Relaxed structures from a DFT study of a regular Si-O bond near the interface of amorphous HfO2 on amorphous SiO2

They can include metastable forms and reference structures, such as a clean host or a free molecule. Learned potentials proposed many of the starting structures, and made any amorphous part.

A reaction's end (H3Hf40NO150Si35), relaxed in r2SCAN:
229
Lattice="11 0 0 0 11 0 0 0 24.3671" pbc="T T T"
O 7.039 3.707 0.064
Hf 8.023 7.369 0.133
Si 7.973 2.374 0.172
Hf 3.293 10.783 0.22
O 0.741 8.743 0.531
O 1.173 3.265 0.566
O 6.997 1.273 0.922
Hf 4.304 7.621 0.894
O 9.296 2.799 1.053
Hf 10.574 4.638 1.141
O 6.222 8.031 1.195
O 1.603 0.278 1.251
O 9.012 8.72 1.399
Hf 10.788 10.399 1.361
O 8.701 5.838 1.467
Hf 7.244 10.104 1.48
O 3.955 0.914 1.866
O 3.434 9.304 1.87
O 8.989 0.157 1.977
Hf 2.19 2.107 2.079
O 0.636 5.882 2.279
O 4.151 3.4 2.51
O 3.43 6.731 2.474
Hf 5.635 1.977 2.688
O 0.15 1.415 2.913
O 5.818 10.814 2.922
O 7.363 3.028 2.966
O 0.191 9.139 2.987
Hf 9.228 1.899 3.105
O 9.805 4.136 3.211
Hf 7.888 4.989 3.205
Hf 1.623 7.644 3.236
O 7.525 9.154 3.303
O 1.507 3.474 3.411
Hf 9.321 8.297 3.423
Hf 3.714 10.475 3.504
O 5.971 5.521 3.616
Hf 4.006 5.104 3.663
O 2.521 1.016 3.923
Hf 0.376 4.994 4.334
O 8.34 6.678 4.316
O 8.18 0.608 4.369
O 10.913 7.115 4.415
O 2.752 8.781 4.466
O 5.353 1.712 4.623
O 2.184 5.994 4.585
Hf 6.665 10.127 4.852
Hf 1.112 1.989 5.012
O 9.993 2.352 5.171
O 4.675 10.215 5.228
O 3.891 3.901 5.31
O 9.272 9.104 5.319
O 7.639 4.443 5.437
O 6.144 8.199 5.449
O 4.479 6.314 5.559
O 0.282 0.181 5.722
Hf 6.543 6.244 5.71
O 1.284 3.892 5.817
O 10.176 5.311 6.039
Hf 9.2 0.346 6.093
Hf 4.129 8.403 6.141
Hf 9.851 7.322 6.243
Hf 4.463 2.223 6.342
O 2.435 1.655 6.617
Hf 9.072 3.634 6.579
Hf 2.774 5.178 6.57
O 7.289 10.668 6.7
O 8.053 6.834 7.049
O 0.494 8.072 7.116
O 8.382 1.846 7.161
Hf 0.824 10.113 7.289
O 3.184 7.044 7.447
O 2.775 9.745 7.376
O 4.886 0.591 7.557
O 5.934 2.918 7.576
O 9.788 10.325 7.79
O 3.44 3.707 7.927
O 5.095 8.788 7.9
O 0.014 3.078 7.988
O 1.283 5.532 7.992
O 5.862 5.818 8.039
Hf 6.768 0.996 8.24
Hf 1.844 2.268 8.498
O 8.795 4.279 8.5
O 0.856 0.519 8.731
Hf 1.699 7.438 8.771
Hf 7.806 6.114 8.953
Hf 4.044 10.357 8.982
O 9.838 6.565 9.142
Hf 5.119 4.042 9.232
Hf 10.844 4.671 9.193
Hf 4.929 7.401 9.337
O 3.321 1.28 9.528
O 8.454 1.168 9.642
O 0.444 8.975 9.567
O 6.12 10.49 9.632
O 3.197 8.504 9.664
O 6.969 7.679 9.802
Hf 10.062 10.848 9.769
O 3.827 5.803 9.912
O 5.985 2.25 10.027
O 1.41 3.545 10.247
O 6.861 4.704 10.174
O 1.076 6.271 10.441
Hf 7.999 3.002 10.494
O 9.061 9.291 10.69
Hf 10.423 7.7 10.834
O 9.884 3.742 10.857
O 3.994 3.65 11.007
Hf 7.044 9.415 11.096
O 10.826 0.893 11.222
O 5.131 8.321 11.269
O 3.966 10.594 11.296
Hf 4.218 1.679 11.411
Hf 2.59 5.08 11.421
O 8.977 6.558 11.732
Hf 0.293 2.649 11.848
Si 4.242 9.295 12.242
O 7.465 10.982 12.217
O 2.398 1.868 12.384
O 7.869 2.574 12.357
O 0.385 7.78 12.531
O 5.49 1.609 12.898
O 1.047 4.363 12.912
O 7.314 8.119 12.948
Si 7.079 1.32 13.037
O 3.365 5.879 13.041
O 2.911 8.771 12.985
Si 8.41 6.918 13.173
O 5.355 9.688 13.367
Si 1.792 1.395 13.848
O 0.355 2.119 13.822
O 1.566 10.818 13.856
O 7.733 5.693 13.985
Si 0.099 7.463 14.076
O 5.189 7.381 14.2
O 9.478 7.598 14.211
Si 6.318 8.617 14.225
O 9.691 4.076 14.328
Si 2.163 9.402 14.286
Si 0.304 4.436 14.414
Si 4.256 6.085 14.364
O 7.579 1.313 14.59
O 5.035 4.662 14.614
O 0.478 6.03 14.663
O 0.961 8.534 14.912
O 7.234 9.82 14.946
O 2.814 1.858 14.99
Si 8.423 4.718 15.098
O 3.256 9.598 15.443
Si 7.843 0.124 15.637
N 7.101 7.662 15.71
H 8.119 7.698 15.68
O 7.214 3.854 15.764
O 3.501 6.357 15.807
O 0.785 3.863 15.856
Si 5.596 3.915 15.942
H 6.805 6.71 15.863
O 9.412 0.084 16.101
O 5 2.434 16.222
O 9.044 5.559 16.353
Si 3.476 1.944 16.458
H 6.813 8.202 16.514
O 0.504 1.425 16.941
Si 3.513 9.977 16.971
O 7.138 0.31 17.092
O 3.297 0.547 17.234
Si 1.018 2.968 17.171
O 5.066 4.797 17.221
O 5.085 9.784 17.182
Si 4.154 6.146 17.279
Si 10.139 0.682 17.423
O 2.627 2.985 17.369
O 5.233 7.279 17.727
O 2.651 9.035 17.946
Si 8.95 5.729 17.956
Si 6.295 10.349 18.052
O 9.28 1.826 18.209
O 7.601 6.484 18.325
O 3.003 6.382 18.399
O 0.278 3.48 18.533
O 10.206 6.596 18.469
O 7.033 8.972 18.537
O 10.386 10.536 18.551
O 8.81 4.323 18.705
Si 6.451 7.468 18.775
Si 9.78 3.105 19.07
Si 2.652 7.849 19.05
O 5.912 0.181 19.373
O 1.204 7.745 19.694
Si 10.685 7.27 19.857
Si 9.863 10.208 20.061
O 3.703 8.317 20.208
O 9.831 8.601 20.218
O 6.008 7.129 20.282
O 8.368 10.761 20.309
Si 6.946 0.465 20.584
O 7.147 2.05 20.738
O 9.637 2.853 20.675
O 10.512 6.187 21.059
Si 4.722 7.527 21.192
O 10.833 10.919 21.152
Si 8.29 2.817 21.592
O 3.899 6.248 21.722
O 6.271 10.885 21.921
O 7.737 4.29 21.952
O 5.332 8.464 22.375
Si 0.373 0.343 22.615
O 0.937 1.882 22.583
Si 10.652 6.588 22.635
O 1.014 7.527 22.6
O 5.164 4.206 22.699
O 2.548 4.114 22.782
Si 3.839 5.122 22.903
O 1.682 10.3 22.919
O 8.471 2.025 23.014
Si 6.109 9.739 23.018
Si 6.664 4.626 23.134
O 9.392 7.442 23.111
Si 1.926 2.799 23.506
O 6.767 6.162 23.531
Si 1.551 8.708 23.531
O 10.765 5.344 23.678
O 10.399 0.042 23.839
O 7.493 9.369 23.774
O 3.143 8.648 23.856
O 3.071 1.794 24.064
O 3.896 5.923 24.296
O 5.257 10.327 24.279

A reaction's end (H3Hf40NO150Si35), relaxed in r2SCAN:
229
Lattice="11 0 0 0 11 0 0 0 24.3671" pbc="T T T"
O 7.048 3.714 0.085
Si 7.996 2.39 0.195
Hf 8.05 7.368 0.152
Hf 3.336 10.777 0.219
O 1.227 3.292 0.567
O 0.833 8.752 0.588
O 7.018 1.277 0.926
Hf 4.345 7.612 0.9
O 9.312 2.815 1.09
Hf 10.608 4.62 1.156
O 6.256 8.02 1.224
O 1.659 0.289 1.27
O 9.05 8.737 1.392
Hf 10.833 10.428 1.39
O 8.727 5.854 1.507
Hf 7.263 10.096 1.467
O 4.003 0.906 1.866
O 3.459 9.297 1.87
O 9.008 0.159 1.973
Hf 2.253 2.124 2.062
O 0.661 5.881 2.281
O 4.164 3.39 2.518
O 3.449 6.716 2.47
Hf 5.66 1.966 2.693
O 0.159 1.395 2.904
O 5.843 10.801 2.925
O 7.378 3.028 2.979
O 0.199 9.15 3.004
Hf 9.235 1.889 3.106
O 9.819 4.133 3.234
Hf 7.907 4.986 3.221
Hf 1.63 7.646 3.203
O 7.537 9.128 3.283
O 1.516 3.472 3.401
Hf 9.335 8.283 3.392
Hf 3.733 10.471 3.494
O 5.979 5.506 3.643
Hf 4.006 5.098 3.675
O 2.55 1.024 3.913
Hf 0.389 4.999 4.329
O 8.355 6.673 4.342
O 8.168 0.592 4.355
O 10.921 7.113 4.394
O 2.747 8.774 4.456
O 5.347 1.698 4.622
O 2.192 5.991 4.587
Hf 6.678 10.083 4.837
Hf 1.114 1.975 4.977
O 9.994 2.314 5.161
O 4.689 10.176 5.213
O 3.87 3.887 5.319
O 9.262 9.102 5.291
O 7.652 4.428 5.449
O 6.144 8.16 5.437
O 4.469 6.289 5.572
O 0.281 0.155 5.662
Hf 6.533 6.212 5.714
O 1.266 3.877 5.817
O 10.179 5.306 6.028
Hf 9.196 0.332 6.065
Hf 4.114 8.367 6.117
Hf 9.82 7.311 6.197
Hf 4.437 2.194 6.325
O 2.412 1.631 6.601
Hf 9.098 3.607 6.569
Hf 2.742 5.155 6.585
O 7.295 10.633 6.689
O 8.364 1.826 7.138
O 8.053 6.81 7.066
O 0.452 8.033 7.129
Hf 0.826 10.076 7.208
O 2.773 9.71 7.334
O 4.875 0.552 7.524
O 3.144 7.021 7.452
O 5.905 2.88 7.567
O 9.802 10.29 7.743
O 3.405 3.681 7.93
O 5.08 8.74 7.875
O 10.985 3.041 7.982
O 1.242 5.503 8.042
O 5.823 5.762 8.027
Hf 6.759 0.959 8.209
Hf 1.808 2.233 8.487
O 8.789 4.232 8.477
O 0.876 0.446 8.679
Hf 1.656 7.41 8.799
Hf 7.781 6.026 8.931
Hf 4.019 10.332 8.937
Hf 5.095 3.99 9.207
Hf 10.805 4.609 9.237
O 9.753 6.46 9.33
Hf 4.884 7.355 9.304
O 3.314 1.269 9.489
O 8.425 1.088 9.622
O 0.406 8.92 9.6
O 6.094 10.423 9.582
O 3.18 8.481 9.655
Hf 10.082 10.756 9.722
O 6.915 7.552 9.846
O 3.8 5.773 9.921
O 5.951 2.186 10.018
O 6.862 4.603 10.157
O 1.371 3.498 10.255
Hf 7.975 2.884 10.531
O 1.055 6.273 10.511
O 9.037 9.229 10.647
O 9.834 3.66 10.879
Hf 10.411 7.661 10.945
O 4.007 3.646 11.028
Hf 7.046 9.357 11.011
O 10.811 0.854 11.14
O 3.896 10.568 11.238
O 5.121 8.303 11.292
Hf 4.176 1.659 11.374
Hf 2.525 5.052 11.451
Hf 0.265 2.567 11.891
H 5.803 6.423 12.001
H 5.375 4.835 12.117
O 9.047 6.645 12.066
O 7.376 10.914 12.145
Si 4.198 9.305 12.199
O 2.366 1.874 12.342
O 7.812 2.472 12.41
N 5.715 5.638 12.637
O 0.384 8.014 12.595
O 5.42 1.555 12.878
O 0.962 4.332 12.925
Si 6.991 1.203 13.031
H 6.637 5.393 12.975
O 3.284 5.886 13.023
O 7.303 8.236 13.029
O 2.978 8.688 13.041
O 5.265 9.774 13.363
Si 8.485 7.164 13.468
O 0.328 1.891 13.78
Si 1.859 1.415 13.857
O 1.982 10.839 13.999
Si 0.115 7.683 14.145
Si 4.472 5.972 14.172
Si 6.174 8.711 14.178
O 9.62 4.132 14.278
Si 0.214 4.578 14.389
O 7.828 5.989 14.375
O 9.53 7.986 14.388
Si 2.385 9.352 14.408
O 5.367 7.377 14.461
O 7.423 0.958 14.57
O 5.004 4.467 14.636
O 0.348 6.165 14.585
O 2.817 2.148 14.909
O 1.093 8.613 15.011
Si 8.449 4.747 15.237
O 7.051 9.44 15.322
O 3.568 6.264 15.596
O 3.492 9.388 15.58
O 7.222 3.824 15.78
O 0.731 3.924 15.77
Si 7.653 10.912 15.762
Si 5.593 3.89 16.017
O 9.198 10.981 16.269
Si 3.38 2.024 16.422
O 4.944 2.438 16.377
O 9.252 5.316 16.509
O 0.284 1.514 16.855
O 3.037 0.551 16.967
O 6.816 0.33 17.071
Si 0.881 3.027 17.101
Si 4.211 6.243 17.07
Si 3.364 9.989 17.077
O 5.102 4.872 17.222
O 2.48 2.985 17.37
O 5.293 7.418 17.4
Si 9.999 0.73 17.472
O 4.747 9.907 17.826
Si 8.941 5.737 18.028
O 2.343 9.102 17.956
O 7.61 6.586 18.07
O 3.073 6.507 18.209
Si 6.181 10.416 18.223
O 9.141 1.879 18.268
O 0.135 3.568 18.446
O 10.175 6.616 18.548
Si 6.441 7.551 18.526
O 7.029 9.068 18.531
O 10.383 10.644 18.618
O 8.696 4.411 18.912
Si 2.612 7.867 18.983
Si 9.695 3.166 19.101
O 6.018 0.307 19.536
O 1.26 7.569 19.758
Si 10.709 7.259 19.917
O 5.949 7.12 20.019
O 3.68 8.352 20.123
Si 9.928 10.248 20.126
O 9.941 8.643 20.27
O 8.449 10.788 20.471
Si 7.055 0.554 20.721
O 9.731 2.887 20.713
O 7.25 2.141 20.824
Si 4.761 7.561 21.034
O 10.495 6.185 21.119
O 10.943 10.942 21.184
Si 8.407 2.888 21.658
O 3.983 6.293 21.677
O 7.863 4.359 22.036
O 6.363 0.021 22.071
O 5.428 8.532 22.18
Si 0.45 0.361 22.649
O 1.013 1.897 22.609
O 1.045 7.523 22.647
O 5.231 4.236 22.656
Si 10.677 6.592 22.677
O 2.619 4.138 22.768
Si 3.909 5.163 22.851
Si 6.15 9.738 22.994
O 1.749 10.306 22.968
O 8.572 2.068 23.065
Si 6.711 4.651 23.151
O 9.437 7.464 23.162
Si 2 2.832 23.511
O 6.778 6.185 23.561
Si 1.609 8.7 23.563
O 10.783 5.341 23.711
O 3.209 8.631 23.844
O 7.514 9.338 23.776
O 10.465 0.053 23.864
O 3.127 1.823 24.105
O 3.952 5.94 24.262
O 5.283 10.253 24.289

A reaction's end (H3Hf40NO150Si35), relaxed in r2SCAN:
229
Lattice="11 0 0 0 11 0 0 0 24.3671" pbc="T T T"
O 7.052 3.708 0.043
Hf 8.035 7.382 0.102
Si 7.987 2.379 0.161
Hf 3.292 10.784 0.247
O 0.801 8.71 0.496
O 1.182 3.3 0.557
O 7.022 1.279 0.93
Hf 4.329 7.618 0.912
O 9.314 2.83 1.028
Hf 10.598 4.672 1.143
O 6.248 8.015 1.193
O 1.584 0.293 1.28
Hf 10.8 10.339 1.259
O 8.707 5.847 1.42
O 9.046 8.747 1.369
Hf 7.285 10.139 1.462
O 9.073 0.195 1.937
O 3.974 0.917 1.861
O 3.412 9.305 1.896
Hf 2.233 2.164 2.062
O 0.622 5.966 2.281
O 4.183 3.402 2.479
O 3.429 6.75 2.49
Hf 5.666 1.991 2.683
O 0.239 1.666 2.933
O 7.395 3.043 2.935
O 5.842 10.844 2.912
O 0.205 9.176 2.951
Hf 9.279 1.953 3.06
Hf 7.871 5.01 3.137
O 9.82 4.198 3.198
Hf 1.655 7.716 3.226
O 7.565 9.205 3.272
O 1.684 3.652 3.399
Hf 9.346 8.325 3.395
Hf 3.719 10.519 3.507
O 5.932 5.507 3.59
Hf 3.926 5.077 3.656
O 2.578 1.103 3.92
O 8.312 6.707 4.225
O 8.211 0.657 4.307
Hf 0.381 5.102 4.314
O 10.923 7.202 4.434
O 2.698 8.873 4.504
O 5.372 1.772 4.623
O 2.182 6.09 4.618
Hf 6.702 10.164 4.831
Hf 1.142 2.113 4.958
O 10.005 2.417 5.157
O 4.715 10.215 5.187
O 3.84 3.975 5.344
O 9.273 9.134 5.294
O 7.633 4.474 5.385
O 6.186 8.239 5.407
O 0.304 0.262 5.495
Hf 6.545 6.29 5.585
O 4.491 6.359 5.595
O 1.23 3.986 5.824
Hf 9.227 0.465 6.033
O 10.161 5.404 5.99
Hf 4.151 8.416 6.144
Hf 4.45 2.295 6.322
Hf 9.852 7.4 6.253
Hf 9.081 3.722 6.517
O 2.427 1.736 6.592
Hf 2.72 5.254 6.635
O 7.337 10.743 6.67
O 8.035 6.82 7.012
Hf 0.951 10.149 6.972
O 8.386 1.934 7.119
O 0.476 8.141 7.188
O 2.876 9.785 7.226
O 4.87 0.655 7.458
O 3.139 7.091 7.519
O 5.901 2.984 7.602
O 9.975 10.432 7.616
O 5.121 8.785 7.876
O 3.392 3.769 7.98
O 0.055 3.052 8.087
O 1.194 5.598 8.054
O 5.763 5.799 8.148
Hf 6.763 1.104 8.171
O 8.851 4.323 8.423
Hf 1.862 2.291 8.52
O 1.117 0.371 8.56
Hf 7.753 6.022 8.885
Hf 1.632 7.479 8.938
Hf 3.984 10.441 8.886
Hf 5.092 4.06 9.307
Hf 10.826 4.678 9.299
Hf 4.882 7.421 9.321
O 9.715 6.524 9.365
O 6.006 10.596 9.447
O 8.412 1.12 9.621
O 3.372 1.344 9.556
O 3.191 8.61 9.649
Hf 10.287 10.815 9.583
O 6.951 7.596 9.814
O 0.427 8.927 9.774
O 5.958 2.253 10.072
O 3.773 5.886 10.051
O 9.032 9.376 10.113
O 6.913 4.628 10.195
O 1.43 3.596 10.327
Hf 7.966 2.866 10.628
O 1.032 6.279 10.574
Hf 7.15 9.587 10.695
O 9.838 3.621 10.861
O 10.991 0.938 11.001
Hf 10.191 7.722 11.011
O 4.003 3.702 11.103
O 5.223 8.413 11.246
O 3.986 10.635 11.346
Hf 4.201 1.703 11.461
H 7.867 7.567 11.453
Hf 2.557 5.102 11.551
Hf 0.293 2.62 11.886
O 8.29 8.233 12.037
O 7.279 10.851 12.133
O 9.276 6.115 12.181
Si 4.262 9.319 12.227
O 2.402 1.872 12.422
H 6.225 7.392 12.364
O 7.867 2.351 12.487
O 0.265 7.995 12.621
O 5.437 1.555 12.982
O 1.035 4.312 12.996
O 2.972 8.659 12.956
Si 6.984 1.116 13.089
O 3.382 5.846 13.253
N 6.634 7.156 13.275
Si 8.437 6.802 13.387
O 5.291 9.566 13.491
H 6.23 6.273 13.569
O 1.604 10.683 13.695
Si 1.76 1.263 13.825
O 0.291 1.893 13.757
Si 10.95 7.557 14.143
Si 2.175 9.3 14.245
O 9.694 3.848 14.417
Si 0.228 4.46 14.448
O 9.351 7.776 14.361
Si 5.967 8.424 14.401
O 7.92 5.655 14.459
O 7.435 0.731 14.589
O 0.253 6.056 14.627
Si 4.087 5.955 14.697
O 5.113 4.676 14.808
O 2.729 1.68 15.027
O 4.876 7.389 14.978
O 1.001 8.466 14.971
Si 8.502 4.471 15.337
O 7.115 9.162 15.281
O 3.224 9.594 15.43
Si 7.758 10.644 15.715
O 0.85 3.847 15.81
O 7.221 3.605 15.894
Si 5.609 3.779 16.094
O 3.239 5.916 16.086
O 9.33 10.794 16.143
O 4.913 2.315 16.237
Si 3.394 1.805 16.492
O 9.285 5.063 16.619
O 0.338 1.389 16.816
Si 3.423 9.849 16.996
O 7.063 0.049 17.111
Si 0.931 2.899 17.111
O 3.206 0.418 17.296
O 4.966 9.627 17.309
Si 10.028 0.603 17.383
O 2.528 2.841 17.39
O 5.055 4.568 17.427
Si 4.095 5.89 17.48
O 5.163 7.094 17.701
O 2.564 8.827 17.895
O 9.16 1.777 18.145
Si 8.958 5.585 18.095
O 7.568 6.353 18.145
Si 6.214 10.157 18.13
O 0.178 3.392 18.476
O 3.015 6.211 18.648
O 10.157 6.555 18.552
O 6.968 8.816 18.633
O 10.366 10.542 18.568
Si 6.418 7.295 18.694
O 8.766 4.283 19.021
Si 9.717 2.991 19.086
Si 2.646 7.748 19.104
O 5.902 0.087 19.406
O 1.201 7.7 19.761
Si 10.674 7.25 19.904
Si 9.87 10.196 20.075
O 5.986 6.935 20.221
O 3.739 8.302 20.188
O 9.841 8.594 20.254
O 8.377 10.736 20.361
Si 6.939 0.431 20.591
O 7.132 2.021 20.724
O 9.665 2.629 20.684
O 10.494 6.172 21.106
Si 4.768 7.482 21.148
O 10.901 10.898 21.119
Si 8.307 2.736 21.581
O 3.894 6.273 21.761
O 7.806 4.231 21.938
O 6.266 10.917 21.958
O 5.417 8.447 22.297
Si 0.429 0.339 22.572
O 0.987 1.88 22.574
O 1.071 7.514 22.575
O 5.209 4.222 22.658
Si 10.688 6.609 22.655
O 2.593 4.121 22.799
Si 3.886 5.127 22.913
O 1.74 10.3 22.916
O 8.461 1.967 23.02
Si 6.111 9.73 23.007
Si 6.718 4.614 23.087
O 9.463 7.503 23.147
Si 1.946 2.815 23.51
O 6.849 6.156 23.459
Si 1.618 8.692 23.496
O 10.801 5.369 23.694
O 10.428 0.02 23.767
O 7.5 9.383 23.776
O 3.199 8.634 23.851
O 3.071 1.815 24.117
O 3.976 5.906 24.324
O 5.248 10.292 24.279

A reaction's end (H3Hf40NO150Si35), relaxed in r2SCAN:
229
Lattice="11 0 0 0 11 0 0 0 24.3671" pbc="T T T"
O 7.029 3.714 0.042
Si 7.995 2.404 0.148
Hf 8.032 7.374 0.172
Hf 3.333 10.806 0.22
O 1.194 3.283 0.57
O 0.846 8.763 0.652
O 7.032 1.291 0.904
Hf 4.333 7.634 0.91
O 9.299 2.826 1.066
Hf 10.595 4.622 1.18
O 6.247 8.04 1.226
O 1.658 0.306 1.28
O 9.039 8.735 1.424
Hf 10.831 10.454 1.429
O 8.707 5.856 1.512
Hf 7.267 10.121 1.485
O 3.994 0.941 1.863
O 3.48 9.33 1.872
O 9 0.172 1.997
Hf 2.239 2.144 2.069
O 0.649 5.897 2.303
O 4.152 3.419 2.516
O 3.437 6.752 2.484
Hf 5.653 1.994 2.689
O 0.145 1.398 2.902
O 5.841 10.84 2.93
O 7.371 3.048 2.971
O 0.183 9.181 3.046
Hf 9.224 1.912 3.108
O 9.809 4.145 3.24
Hf 7.897 5.003 3.224
Hf 1.609 7.667 3.216
O 7.528 9.161 3.311
O 1.492 3.484 3.402
Hf 9.322 8.308 3.429
Hf 3.729 10.498 3.496
O 5.976 5.536 3.629
Hf 4.008 5.129 3.668
O 2.541 1.047 3.915
Hf 0.384 5.014 4.344
O 8.169 0.625 4.372
O 8.339 6.69 4.354
O 10.909 7.127 4.418
O 2.753 8.796 4.454
O 5.351 1.732 4.622
O 2.188 6.012 4.596
Hf 6.671 10.13 4.854
Hf 1.116 1.996 4.995
O 9.995 2.346 5.171
O 4.682 10.215 5.22
O 3.884 3.914 5.31
O 9.261 9.116 5.333
O 6.143 8.2 5.449
O 7.637 4.444 5.452
O 4.479 6.319 5.567
O 0.287 0.183 5.694
Hf 6.545 6.249 5.713
O 1.282 3.895 5.819
O 10.177 5.318 6.045
Hf 9.203 0.356 6.08
Hf 4.121 8.402 6.118
Hf 9.831 7.324 6.243
Hf 4.456 2.235 6.336
O 2.432 1.666 6.61
Hf 9.079 3.637 6.579
Hf 2.77 5.181 6.574
O 7.295 10.675 6.704
O 8.042 6.822 7.072
O 0.489 8.063 7.112
O 8.386 1.85 7.162
Hf 0.828 10.104 7.247
O 2.778 9.742 7.339
O 4.885 0.594 7.529
O 3.195 7.038 7.468
O 5.928 2.918 7.587
O 9.801 10.333 7.77
O 3.437 3.713 7.933
O 5.086 8.787 7.882
O 0.011 3.069 8
O 1.273 5.526 7.998
O 5.848 5.79 8.062
Hf 6.766 1.011 8.223
Hf 1.84 2.275 8.495
O 8.8 4.269 8.496
O 0.889 0.497 8.702
Hf 1.685 7.427 8.772
Hf 4.024 10.363 8.938
Hf 7.804 6.068 8.965
Hf 5.117 4.035 9.242
Hf 10.842 4.657 9.212
O 9.831 6.549 9.15
Hf 4.899 7.392 9.306
O 3.335 1.298 9.5
O 0.439 8.971 9.562
O 6.092 10.486 9.585
O 8.435 1.15 9.651
O 3.184 8.511 9.654
Hf 10.089 10.847 9.735
O 6.931 7.646 9.773
O 3.815 5.804 9.93
O 5.971 2.236 10.047
O 6.872 4.663 10.198
O 1.402 3.56 10.264
O 1.076 6.27 10.453
Hf 7.983 2.948 10.569
O 9.068 9.298 10.642
Hf 10.408 7.695 10.818
O 9.851 3.74 10.885
O 3.992 3.662 11.028
Hf 7.051 9.381 10.966
O 10.826 0.927 11.166
O 5.12 8.346 11.271
O 3.9 10.599 11.265
Hf 4.194 1.683 11.387
Hf 2.609 5.098 11.46
O 8.918 6.616 11.714
Hf 0.282 2.654 11.88
Si 4.177 9.309 12.197
O 7.34 10.884 12.182
O 2.367 1.871 12.33
O 7.858 2.442 12.427
O 0.385 7.787 12.503
O 5.433 1.57 12.9
O 7.253 8.173 12.908
Si 6.998 1.2 13.043
O 1.073 4.366 12.969
O 3.491 5.94 13.035
O 2.904 8.71 12.992
Si 8.354 6.963 13.166
O 5.21 9.719 13.419
Si 1.831 1.417 13.826
O 0.33 1.981 13.781
O 7.686 5.731 13.953
Si 0.053 7.526 14.041
O 1.853 10.837 13.972
Si 6.202 8.655 14.111
O 9.435 7.676 14.155
O 9.685 4.136 14.252
Si 2.235 9.342 14.342
Si 0.279 4.527 14.434
Si 4.351 6.046 14.396
O 5.421 7.294 14.426
O 7.429 0.939 14.582
O 5.057 4.595 14.597
O 0.453 6.116 14.678
O 2.825 2.073 14.89
O 0.889 8.623 14.875
Si 8.39 4.742 15.055
O 7.13 9.371 15.237
O 3.302 9.295 15.548
O 7.237 3.763 15.661
Si 7.673 10.864 15.734
O 0.742 3.871 15.836
O 3.57 6.322 15.811
Si 5.632 3.858 15.933
O 5.005 2.386 16.208
O 9.219 10.924 16.25
O 8.998 5.597 16.258
H 8.757 8.129 16.262
Si 3.458 1.95 16.369
O 0.362 1.406 16.83
H 10.304 8.041 16.756
O 6.817 0.206 17.05
O 3.209 0.481 16.967
Si 3.373 9.893 17.042
Si 0.966 2.916 17.124
N 9.343 7.916 17.061
O 5.088 4.718 17.216
Si 4.343 6.17 17.242
O 2.575 2.896 17.339
Si 10.036 0.685 17.449
O 5.598 7.168 17.475
O 4.817 9.644 17.653
Si 9.102 5.975 17.846
H 9.174 8.625 17.764
O 2.366 9.084 18.016
O 9.184 1.837 18.212
Si 6.168 10.281 18.186
O 8.891 4.413 18.428
O 3.274 6.553 18.399
O 0.286 3.385 18.511
O 10.524 6.35 18.575
O 7.073 8.999 18.586
O 10.387 10.581 18.596
O 7.847 6.541 18.685
Si 6.573 7.453 18.738
Si 9.727 3.193 18.967
Si 2.689 7.91 19.105
O 5.955 0.187 19.488
Si 10.815 7.154 19.928
O 1.359 7.563 19.892
O 9.972 8.547 20.139
Si 9.92 10.166 20.103
O 5.898 7.13 20.169
O 3.716 8.484 20.235
O 8.422 10.694 20.409
O 9.62 2.998 20.594
Si 7.027 0.471 20.654
O 7.217 2.058 20.745
O 10.527 6.159 21.173
Si 4.719 7.602 21.159
O 10.886 10.867 21.206
Si 8.328 2.896 21.565
O 3.876 6.344 21.734
O 7.721 4.342 21.94
O 6.35 10.967 22.022
O 5.409 8.506 22.331
O 0.958 1.883 22.602
Si 0.402 0.341 22.66
O 5.152 4.272 22.673
Si 10.659 6.609 22.717
O 1.023 7.539 22.706
O 2.547 4.153 22.779
Si 3.828 5.186 22.887
O 8.553 2.111 22.997
Si 6.154 9.759 23.039
O 1.714 10.31 22.99
Si 6.655 4.659 23.126
O 9.408 7.487 23.164
Si 1.947 2.826 23.503
O 6.771 6.184 23.566
Si 1.593 8.717 23.61
O 10.754 5.363 23.752
O 7.525 9.374 23.81
O 10.433 0.046 23.891
O 3.199 8.663 23.862
O 3.097 1.83 24.074
O 3.892 5.951 24.302
O 5.292 10.32 24.311
